PtSSe in P3̄m1, #164, sheet, 1 layer thick; HSE06+D3(BJ) (remark: doubtful: this k-mesh is coarse for a metal); ionization energy 7.0 eV
AgTeI(010) surface in C2/m, #12, film 4.2 angstroms in thickness; r²SCAN; ionization energy 5.4 eV
ordered Hg₀.₂Zn₀.₈S₀.₆Te₀.₄(010) surface in Cm, #8, film 6.1 angstroms in thickness; PBEsol; ionization energy 5.6 eV
In₂SbBi(110) surface in I4̄2d, #122, film 4.7 angstroms in thickness; r²SCAN; ionization energy 4.8 eV